Calculated properties

| Compound | Symmetry | System | Method | Remark | Highest power factor over relaxation time (300 K) [×10¹⁰ W/(m K² s)] | Highest power factor over relaxation time (600 K) [×10¹⁰ W/(m K² s)] | Highest power factor over relaxation time (900 K) [×10¹⁰ W/(m K² s)] |
|---|---|---|---|---|---|---|---|
| Zn₂CaAs₂ | P3̄m1, #164 | electrons | r²SCAN + spin-orbit coupling | The undoped crystal's own electrons and holes change the coefficient by 10 μV/K or more up to 10¹⁸ per cm³ at 900 K, and the second set's often at heavier doping and lower temperature too. Those values hang on the gap, and on giving electrons and holes the same relaxation time. r2SCAN usually makes a gap too narrow. HSE06 gives these bands a gap of 1.18 eV | 15 | 46 | 83 |